ZnSiP2S8 (No. 111) / optB86b-vdW / V/N 24.9 Å³/atom